First-principles data

At the LC-ωPBE-D3(BJ)/SMD//B3LYP-D4 level, the aqueous cleavage of the Ge-Si bond of Ge(OSiH3)3-SiH3 (a cluster model of SiGe under its native oxide) by HF2⁻ (3 further explicit waters, etchant at 1 mol/L, associative path) (remark: this method missed its lab check) shows a Gibbs free energy of the product complex relative to the separated reactants at 25 °C of -15.3 kJ mol⁻¹.